DFT results

compound & case & theory & remark & transition level above valence band of amorphous Hf0.5Zr0.5O2 (-1/-2) [eV] \\
\hline
H interstitial near the amorphous Hf0.5Zr0.5O2/amorphous SiO2 interface & 4.5 Å into the amorphous Hf0.5Zr0.5O2 from interface 1, bonded to 1 O at charge +2, bonded to 1 Hf + 1 Zr at charge -2 & HISS & one site in one model; the glass itself may hold the carrier; its depth differs with its charge; the same calculation in HSE06 missed its lab check & 5.80 \\